the reaction NiHCl* → NiCl* + H* on Al-terminated NiAl(100) | harmonic transition-state theory on rev-vdW-DF2 (remark: this method missed its lab check on barriers) | log₁₀ of the forward rate constant k_f (s⁻¹) at 200 °C: 7.1 | log₁₀ of the forward rate constant k_f (s⁻¹) at 300 °C: 8.2 | log₁₀ of the forward rate constant k_f (s⁻¹) at 400 °C: 9.0 | log10 of the backward rate constant in site⁻¹ s⁻¹ at 300 °C and unit coverages: 9.3
TiN (titanium mononitride) [#225], (111) surface, 17.1 Å slab with stepped termination, surface cell a = 5.98 Å, b = 5.98 Å, γ = 60°, one of its two surfaces, N site at depth 2.16 Å from the outermost atom | r2SCAN meta-GGA (remark: r2SCAN probably overstates the clean faces' magnetism) | Bader charge: -1.73 e | closest N-Ti contact: 2.007 Å